Computed values

formula & theory & result \\
\hline
MgI$_2$(0001)/MgB$_9$N(10$\bar{1}$1) stack & r2SCAN+rVV10 with HSE06 band edges & valence band offset E$_v$(MgI$_2$) − E$_v$(MgB$_9$N) -2.17 eV; conduction band offset E$_c$(MgI$_2$) − E$_c$(MgB$_9$N) -0.388 eV \\
cubic CdS(110)/MgTe$_2$O$_5$(001) stack & r2SCAN+rVV10 with HSE06 band edges & valence band offset E$_v$(CdS) − E$_v$(MgTe$_2$O$_5$) -0.613 eV; conduction band offset E$_c$(CdS) − E$_c$(MgTe$_2$O$_5$) -1.77 eV \\
PbI$_2$(0001) [4H polytype]/CaCd$_2$Sb$_2$(0001) stack & r2SCAN+rVV10 with HSE06 band edges & valence band offset E$_v$(PbI$_2$) − E$_v$(CaCd$_2$Sb$_2$) -2.84 eV; conduction band offset E$_c$(PbI$_2$) − E$_c$(CaCd$_2$Sb$_2$) -1.22 eV \\
KBr(100)/GeSe(100) stack & r2SCAN+rVV10 with HSE06 band edges & valence band offset E$_v$(KBr) − E$_v$(GeSe) -2.05 eV; conduction band offset E$_c$(KBr) − E$_c$(GeSe) 2.13 eV \\
GaF$_3$(01$\bar{1}$2)/ScTaO$_4$(010) stack & r2SCAN+rVV10 with HSE06 band edges & valence band offset E$_v$(GaF$_3$) − E$_v$(ScTaO$_4$) -2.66 eV; conduction band offset E$_c$(GaF$_3$) − E$_c$(ScTaO$_4$) -0.689 eV \\
Fm-3m SrF2(110) on Fm-3m PbS(110), fit 4 & r2SCAN+rVV10 with HSE06 band edges & valence band offset E$_v$(SrF$_2$) − E$_v$(PbS) -4.99 eV; conduction band offset E$_c$(SrF$_2$) − E$_c$(PbS) 3.64 eV \\
CdBr$_2$(0001) [4H polytype]/InN(10$\bar{1}$0) stack & r2SCAN+rVV10 with HSE06 band edges & valence band offset E$_v$(CdBr$_2$) − E$_v$(InN) -2.25 eV; conduction band offset E$_c$(CdBr$_2$) − E$_c$(InN) 0.957 eV \\
P63/mmc BN(0001) on P-3m1 Mg3Sb2(0001), fit 2 & r2SCAN+rVV10 with HSE06 band edges & valence band offset E$_v$(BN) − E$_v$(Mg$_3$Sb$_2$) -3.68 eV; conduction band offset E$_c$(BN) − E$_c$(Mg$_3$Sb$_2$) 1.32 eV \\
Fm-3m Li2Te(110) on Fm-3m Mg2Ge(110), fit 3 & r2SCAN+rVV10 with HSE06 band edges & valence band offset E$_v$(Li$_2$Te) − E$_v$(Mg$_2$Ge) -1.71 eV; conduction band offset E$_c$(Li$_2$Te) − E$_c$(Mg$_2$Ge) 0.785 eV \\
CsF(100)/BaO$_2$(001) stack & r2SCAN+rVV10 with HSE06 band edges & valence band offset E$_v$(CsF) − E$_v$(BaO$_2$) -1.99 eV; conduction band offset E$_c$(CsF) − E$_c$(BaO$_2$) 1.50 eV \\
Th$_3$N$_4$(0001)/LuVO$_4$(110) stack & r2SCAN+rVV10 with HSE06 band edges & valence band offset E$_v$(Th$_3$N$_4$) − E$_v$(LuVO$_4$) 3.34 eV; conduction band offset E$_c$(Th$_3$N$_4$) − E$_c$(LuVO$_4$) 1.15 eV \\
Fm-3m BaO(100) on Fm-3m LiF(100) & r2SCAN+rVV10 with HSE06 band edges & valence band offset E$_v$(BaO) − E$_v$(LiF) 4.08 eV; conduction band offset E$_c$(BaO) − E$_c$(LiF) -4.54 eV \\
RbCl(100)/MgO(100) stack & r2SCAN+rVV10 with HSE06 band edges & valence band offset E$_v$(RbCl) − E$_v$(MgO) -0.892 eV; conduction band offset E$_c$(RbCl) − E$_c$(MgO) -1.29 eV \\
P63/mmc BN(0001) on R-3m RbLaO2(0001) & r2SCAN+rVV10 with HSE06 band edges & valence band offset E$_v$(BN) − E$_v$(RbLaO$_2$) -4.03 eV; conduction band offset E$_c$(BN) − E$_c$(RbLaO$_2$) -3.26 eV \\
NaF(100)/CaS(100) stack & r2SCAN+rVV10 with HSE06 band edges & valence band offset E$_v$(NaF) − E$_v$(CaS) -4.22 eV; conduction band offset E$_c$(NaF) − E$_c$(CaS) 1.22 eV \\
cubic HfO$_2$(110)/NiWO$_4$(120) stack & r2SCAN+rVV10 with HSE06 band edges & valence band offset E$_v$(HfO$_2$) − E$_v$(NiWO$_4$) 0.547 eV; conduction band offset E$_c$(HfO$_2$) − E$_c$(NiWO$_4$) 2.09 eV \\